- two-atom system of uncharged Ti and Cr in free space, lowest-lying state found, central collision (b = 0), energy in the centre-of-mass frame: scalar-relativistic CCSD(T) (remark: not checked against measurements; less sure, as one determinant describes the pair poorly) distance of closest approach r_0 at E = 1 eV 1.541 angstrom, distance of closest approach r_0 at E = 3 eV 1.434 angstrom
- two-atom system of uncharged Nb and Os in free space, lowest-lying state found, central collision (b = 0), energy in the centre-of-mass frame: scalar-relativistic CCSD(T) (remark: not checked against measurements; lacks spin-orbit coupling, which matters here) distance of closest approach r_0 at E = 3 eV 1.588 angstrom, distance of closest approach r_0 at E = 10 eV 1.499 angstrom, distance of closest approach r_0 at E = 30 eV 1.359 angstrom, distance of closest approach r_0 at E = 100 eV 1.152 angstrom
- two-atom system of uncharged Ru and Pt in free space, lowest-lying state found, central collision (b = 0), energy in the centre-of-mass frame: scalar-relativistic CCSD(T) (remark: not checked against measurements; lacks spin-orbit coupling, which matters here) distance of closest approach r_0 at E = 1 eV 1.830 angstrom, distance of closest approach r_0 at E = 3 eV 1.762 angstrom, distance of closest approach r_0 at E = 10 eV 1.617 angstrom, distance of closest approach r_0 at E = 30 eV 1.424 angstrom, distance of closest approach r_0 at E = 100 eV 1.185 angstrom
- two-atom system of uncharged O and Au in free space, lowest-lying state found, central collision (b = 0), energy in the centre-of-mass frame: scalar-relativistic r2SCAN (remark: not checked against measurements) distance of closest approach r_0 at E = 1 eV 1.474 angstrom, distance of closest approach r_0 at E = 3 eV 1.414 angstrom, distance of closest approach r_0 at E = 10 eV 1.291 angstrom, distance of closest approach r_0 at E = 30 eV 1.125 angstrom, distance of closest approach r_0 at E = 100 eV 0.903 angstrom, distance of closest approach r_0 at E = 300 eV 0.697 angstrom
- two-atom system of uncharged Be and As in free space, lowest-lying state found, central collision (b = 0), energy in the centre-of-mass frame: scalar-relativistic r2SCAN (remark: not checked against measurements) distance of closest approach r_0 at E = 1 eV 1.571 angstrom, distance of closest approach r_0 at E = 3 eV 1.465 angstrom, distance of closest approach r_0 at E = 10 eV 1.251 angstrom, distance of closest approach r_0 at E = 30 eV 0.986 angstrom, distance of closest approach r_0 at E = 100 eV 0.706 angstrom, distance of closest approach r_0 at E = 300 eV 0.505 angstrom
- two-atom system of uncharged Cl and Au in free space, lowest-lying state found, central collision (b = 0), energy in the centre-of-mass frame: scalar-relativistic r2SCAN (remark: not checked against measurements) distance of closest approach r_0 at E = 1000 eV 0.609 angstrom, distance of closest approach r_0 at E = 3000 eV 0.428 angstrom
- two-atom system of uncharged I and Hg in free space, lowest-lying state found, central collision (b = 0), energy in the centre-of-mass frame: scalar-relativistic PBE0 (remark: not checked against measurements) distance of closest approach r_0 at E = 1 eV 2.213 angstrom, distance of closest approach r_0 at E = 3 eV 2.065 angstrom, distance of closest approach r_0 at E = 10 eV 1.834 angstrom, distance of closest approach r_0 at E = 30 eV 1.581 angstrom, distance of closest approach r_0 at E = 100 eV 1.293 angstrom, distance of closest approach r_0 at E = 300 eV 1.042 angstrom
- two-atom system of uncharged Ag and Os in free space, lowest-lying state found, central collision (b = 0), energy in the centre-of-mass frame: scalar-relativistic CCSD(T) (remark: not checked against measurements; lacks spin-orbit coupling, which matters here) distance of closest approach r_0 at E = 1 eV 2.083 angstrom, distance of closest approach r_0 at E = 3 eV 1.959 angstrom, distance of closest approach r_0 at E = 10 eV 1.742 angstrom, distance of closest approach r_0 at E = 30 eV 1.485 angstrom, distance of closest approach r_0 at E = 100 eV 1.210 angstrom
- two-atom system of uncharged Cu and Pb in free space, lowest-lying state found, central collision (b = 0), energy in the centre-of-mass frame: scalar-relativistic LDA (remark: not checked against measurements; lacks spin-orbit coupling, which matters here) distance of closest approach r_0 at E = 1 eV 1.845 angstrom, distance of closest approach r_0 at E = 3 eV 1.764 angstrom, distance of closest approach r_0 at E = 10 eV 1.603 angstrom, distance of closest approach r_0 at E = 30 eV 1.396 angstrom, distance of closest approach r_0 at E = 100 eV 1.143 angstrom, distance of closest approach r_0 at E = 300 eV 0.908 angstrom
- two-atom system of uncharged Cr and In in free space, lowest-lying state found, central collision (b = 0), energy in the centre-of-mass frame: scalar-relativistic Hartree-Fock (remark: not checked against measurements) distance of closest approach r_0 at E = 1000 eV 0.609 angstrom, distance of closest approach r_0 at E = 3000 eV 0.4274 angstrom
- system of two uncharged Ar atoms in free space, lowest-lying state found, central collision (b = 0), energy in the centre-of-mass frame: scalar-relativistic MP2 (remark: the same calculation in r2SCAN missed its lab check on noble gases' repulsion below 80 eV) distance of closest approach r_0 at E = 1 eV 2.420 angstrom, distance of closest approach r_0 at E = 3 eV 2.115 angstrom, distance of closest approach r_0 at E = 10 eV 1.749 angstrom, distance of closest approach r_0 at E = 30 eV 1.371 angstrom, distance of closest approach r_0 at E = 300 eV 0.718 angstrom, distance of closest approach r_0 at E = 1000 eV 0.4556 angstrom
- system of two uncharged Cs atoms in free space, lowest-lying state found, central collision (b = 0), energy in the centre-of-mass frame: scalar-relativistic r2SCAN (remark: not checked against measurements) distance of closest approach r_0 at E = 1000 eV 0.756 angstrom, distance of closest approach r_0 at E = 3000 eV 0.540 angstrom
- two-atom system of uncharged B and Mn in free space, lowest-lying state found, central collision (b = 0), energy in the centre-of-mass frame: scalar-relativistic PBE0 (remark: not checked against measurements) distance of closest approach r_0 at E = 1 eV 1.377 angstrom, distance of closest approach r_0 at E = 3 eV 1.264 angstrom, distance of closest approach r_0 at E = 10 eV 1.086 angstrom, distance of closest approach r_0 at E = 30 eV 0.898 angstrom, distance of closest approach r_0 at E = 100 eV 0.684 angstrom, distance of closest approach r_0 at E = 300 eV 0.4973 angstrom
- two-atom system of uncharged Al and Sb in free space, lowest-lying state found, central collision (b = 0), energy in the centre-of-mass frame: scalar-relativistic ωB97M-V (remark: not checked against measurements) distance of closest approach r_0 at E = 1000 eV 0.541 angstrom
- two-atom system of uncharged B and N in free space, lowest-lying state found, central collision (b = 0), energy in the centre-of-mass frame: scalar-relativistic LDA (remark: not checked against measurements) distance of closest approach r_0 at E = 1 eV 0.948 angstrom, distance of closest approach r_0 at E = 3 eV 0.918 angstrom, distance of closest approach r_0 at E = 10 eV 0.841 angstrom, distance of closest approach r_0 at E = 30 eV 0.716 angstrom, distance of closest approach r_0 at E = 100 eV 0.516 angstrom, distance of closest approach r_0 at E = 300 eV 0.3293 angstrom
- an isolated pair of neutral Se and Rh atoms, lowest electronic state found, head-on collision, by centre-of-mass energy: scalar-relativistic r2SCAN (remark: not checked against measurements) distance of closest approach r_0 at E = 1 eV 1.728 angstrom, distance of closest approach r_0 at E = 3 eV 1.667 angstrom, distance of closest approach r_0 at E = 10 eV 1.532 angstrom, distance of closest approach r_0 at E = 30 eV 1.347 angstrom, distance of closest approach r_0 at E = 100 eV 1.110 angstrom, distance of closest approach r_0 at E = 300 eV 0.883 angstrom